Simulation summary

crystal	case	functional	result
Sb + Bi system (two neutral atoms in free space)	energetically lowest electronic state obtained	scalar-relativistic r²SCAN	highest occupied molecular orbital (HOMO) energy at r = 0.9 Å -2.93 eV; highest occupied molecular orbital (HOMO) energy at r = 1 Å -2.75 eV; highest occupied molecular orbital (HOMO) energy at r = 1.1 Å -3.06 eV; highest occupied molecular orbital (HOMO) energy at r = 1.2 Å -3.48 eV; highest occupied molecular orbital (HOMO) energy at r = 1.3 Å -3.87 eV; highest occupied molecular orbital (HOMO) energy at r = 1.4 Å -4.21 eV
B + Bi system (two neutral atoms in free space)	energetically lowest electronic state obtained	scalar-relativistic r²SCAN	highest occupied molecular orbital (HOMO) energy at r = 1.8 Å -5.74 eV; highest occupied molecular orbital (HOMO) energy at r = 2 Å -5.38 eV
Xe + Ta system (two neutral atoms in free space)	energetically lowest electronic state obtained	scalar-relativistic r²SCAN	highest occupied molecular orbital (HOMO) energy at r = 0.9 Å -3.35 eV; highest occupied molecular orbital (HOMO) energy at r = 1 Å -3.48 eV; highest occupied molecular orbital (HOMO) energy at r = 1.1 Å -3.46 eV; highest occupied molecular orbital (HOMO) energy at r = 1.2 Å -3.52 eV; highest occupied molecular orbital (HOMO) energy at r = 1.3 Å -3.65 eV; highest occupied molecular orbital (HOMO) energy at r = 1.4 Å -3.55 eV
an isolated pair of neutral Cl and Xe atoms	lowest electronic state found	scalar-relativistic r²SCAN	highest occupied molecular orbital (HOMO) energy at r = 0.6 Å -3.82 eV; highest occupied molecular orbital (HOMO) energy at r = 0.7 Å -3.79 eV; highest occupied molecular orbital (HOMO) energy at r = 0.8 Å -2.82 eV; highest occupied molecular orbital (HOMO) energy at r = 0.9 Å -4.46 eV; highest occupied molecular orbital (HOMO) energy at r = 1 Å -3.01 eV; highest occupied molecular orbital (HOMO) energy at r = 1.1 Å -1.97 eV
C + Sn system (two neutral atoms in free space)	energetically lowest electronic state obtained	scalar-relativistic r²SCAN	highest occupied molecular orbital (HOMO) energy at r = 0.45 Å -7.27 eV; highest occupied molecular orbital (HOMO) energy at r = 0.5 Å -7.02 eV; highest occupied molecular orbital (HOMO) energy at r = 0.6 Å -6.99 eV; highest occupied molecular orbital (HOMO) energy at r = 0.7 Å -7.13 eV; highest occupied molecular orbital (HOMO) energy at r = 0.8 Å -7.31 eV; highest occupied molecular orbital (HOMO) energy at r = 0.9 Å -7.45 eV
Mg + Ir system (two neutral atoms in free space)	energetically lowest electronic state obtained	scalar-relativistic r²SCAN	highest occupied molecular orbital (HOMO) energy at r = 0.25 Å -4.17 eV; highest occupied molecular orbital (HOMO) energy at r = 0.3 Å -2.78 eV; highest occupied molecular orbital (HOMO) energy at r = 0.35 Å -3.04 eV; highest occupied molecular orbital (HOMO) energy at r = 0.4 Å -3.19 eV; highest occupied molecular orbital (HOMO) energy at r = 0.45 Å -4.90 eV; highest occupied molecular orbital (HOMO) energy at r = 0.5 Å -5.19 eV
Cd + Bi system (two neutral atoms in free space)	energetically lowest electronic state obtained	scalar-relativistic r²SCAN	highest occupied molecular orbital (HOMO) energy at r = 2.6 Å -4.28 eV; highest occupied molecular orbital (HOMO) energy at r = 2.8 Å -4.43 eV
K + Y system (two neutral atoms in free space)	energetically lowest electronic state obtained	scalar-relativistic r²SCAN	highest occupied molecular orbital (HOMO) energy at r = 0.25 Å -4.22 eV; highest occupied molecular orbital (HOMO) energy at r = 0.3 Å -3.89 eV; highest occupied molecular orbital (HOMO) energy at r = 0.35 Å -3.85 eV; highest occupied molecular orbital (HOMO) energy at r = 0.4 Å -3.54 eV; highest occupied molecular orbital (HOMO) energy at r = 0.45 Å -3.43 eV; highest occupied molecular orbital (HOMO) energy at r = 0.5 Å -3.44 eV
an isolated pair of neutral H and Co atoms	lowest electronic state found	scalar-relativistic r²SCAN	highest occupied molecular orbital (HOMO) energy at r = 0.25 Å -3.20 eV; highest occupied molecular orbital (HOMO) energy at r = 0.3 Å -3.14 eV; highest occupied molecular orbital (HOMO) energy at r = 0.35 Å -3.11 eV; highest occupied molecular orbital (HOMO) energy at r = 0.4 Å -5.46 eV; highest occupied molecular orbital (HOMO) energy at r = 0.45 Å -5.51 eV; highest occupied molecular orbital (HOMO) energy at r = 0.5 Å -5.53 eV
an isolated pair of neutral Mg and La atoms	lowest electronic state found	scalar-relativistic r²SCAN	highest occupied molecular orbital (HOMO) energy at r = 0.6 Å -3.83 eV; highest occupied molecular orbital (HOMO) energy at r = 0.7 Å -3.22 eV; highest occupied molecular orbital (HOMO) energy at r = 0.8 Å -3.30 eV; highest occupied molecular orbital (HOMO) energy at r = 0.9 Å -3.28 eV; highest occupied molecular orbital (HOMO) energy at r = 1 Å -3.21 eV; highest occupied molecular orbital (HOMO) energy at r = 1.1 Å -3.16 eV
an isolated pair of neutral Ar and Zr atoms	lowest electronic state found	scalar-relativistic r²SCAN	highest occupied molecular orbital (HOMO) energy at r = 0.25 Å -4.79 eV; highest occupied molecular orbital (HOMO) energy at r = 0.3 Å -4.35 eV; highest occupied molecular orbital (HOMO) energy at r = 0.35 Å -3.93 eV; highest occupied molecular orbital (HOMO) energy at r = 0.4 Å -3.66 eV; highest occupied molecular orbital (HOMO) energy at r = 0.45 Å -3.56 eV; highest occupied molecular orbital (HOMO) energy at r = 0.5 Å -3.59 eV
an isolated pair of neutral F and V atoms	lowest electronic state found	scalar-relativistic r²SCAN	highest occupied molecular orbital (HOMO) energy at r = 0.4 Å -4.25 eV; highest occupied molecular orbital (HOMO) energy at r = 0.45 Å -3.97 eV; highest occupied molecular orbital (HOMO) energy at r = 0.5 Å -3.48 eV; highest occupied molecular orbital (HOMO) energy at r = 0.6 Å -3.34 eV; highest occupied molecular orbital (HOMO) energy at r = 0.7 Å -3.02 eV; highest occupied molecular orbital (HOMO) energy at r = 0.8 Å -2.37 eV